PBEsol on HSE06 geometries predicts that a Co_Si center in zincblende SiC (3C polytype, charge -2, spin 3/2, about Td symmetry, nucleus: Co with 4 C at 2.02 Å, part of the defect and with the most spin) has a net spin on the atom (in its Voronoi cell) of 1.424 electrons.

HSE06 predicts that Nb on Hf's site next to Sn on Hf's site in monoclinic HfO2 in P21/c (charge -2, spin 1/2, about C1 symmetry, nucleus: Hf with 7 O at 2.06 to 2.26 Å, 3.42 Å from the atom with the most spin) has a net spin on the atom (in its Voronoi cell) of 0.004 electrons and a net d spin on the atom (in its PAW sphere) of 0.004 electrons.

PBEsol on HSE06 geometries predicts that the Bi_Si–V_Si complex in diamond cubic Si (charge +1, spin 1, about Cs symmetry, nucleus: Bi with 3 Si at 2.74 to 2.77 Å, part of the defect, 3.31 Å from the atom with the most spin) (remark: the ground state is unsure; not a gapped ground state in this method) has a net spin on the atom (in its Voronoi cell) of 0.056 electrons.

r2SCAN on HSE06 geometries predicts that S on C's site next to Si on C's site in C in Fd-3m (charge -1, spin 1/2, about Cs symmetry, nucleus: C with 4 C at 1.53 to 1.59 Å, 4.55 Å from the atom with the most spin) has a net spin on the atom (in its Voronoi cell) of 0.016 electrons.

HSE06 gives the V_Ge–Hᵢ complex in diamond-cubic Ge (at the measured lattice, charge -2, spin 1/2, about Cs symmetry, nucleus: Ge with 4 Ge at 2.46 to 2.54 Å, 2.54 Å from the atom with the most spin, mean of 2 alike) (remark: probably depends on the cell's size; sensitive to the k-mesh) a net spin on the atom (in its Voronoi cell) of 0.067 electrons, a net s spin on the atom (in its PAW sphere) of 0.008 electrons, a net p spin on the atom (in its PAW sphere) of 0.031 electrons and a net d spin on the atom (in its PAW sphere) of 0.002 electrons.

PBEsol on HSE06 geometries predicts that the B_Ga–Mn_Ga complex in wurtzite GaN (charge -1, spin 5/2, about C1 symmetry, nucleus: Mn with 4 N at 2.07 to 2.12 Å, part of the defect and with the most spin) has a net spin on the atom (in its Voronoi cell) of 4.353 electrons.

PBEsol on HSE06 geometries gives the Al_Zr–La_Hf complex in HfZrO₄ (hafnium zirconium oxide) in Pc (polar orthorhombic phase, Hf and Zr in alternate (001) planes, charge -1, spin 1/2, about C1 symmetry, nucleus: La with 8 O at 2.32 to 2.77 Å, part of the defect, 2.49 Å from the atom with the most spin) (remark: this charge is never the stable one) a net spin on the atom (in its Voronoi cell) of 0.015 electrons.

DD-PBE0 on HSE06 geometries predicts that the Ga_Si–Liᵢ complex in α-quartz SiO₂ (charge +1, spin 1/2, about C1 symmetry, nucleus: Si with 4 O at 1.60 to 1.64 Å, 3.8 Å from the atom with the most spin) (remark: HSE06, which gave the structure, may spread the hole too far) has a net spin on the atom (in its Voronoi cell) of 0.000 electrons.